Computed values

1. MgPbHfTiO6 (R3m): GGA-PBEsol (remark: doubtful: it includes the strain energy of another functional's geometry) mixing energy relative to Pb2HfTiO6 and Mg2HfTiO6 in the R3m structure 12.49 meV per atom